Computed values

Crystal  Symmetry  Method  Remark  Enthalpy of mixing ΔH_mix from the C2/m end members SiS and SiSe [meV atom⁻¹]
SSe3Si4  No. 5  HISS  doubtful: it includes the strain energy of another functional's geometry  0.579